First-principles data

1. thallium lanthanum bromide Tl5LaBr8 [No. 82]: r2SCAN+rVV10 formation energy -1.34 eV per atom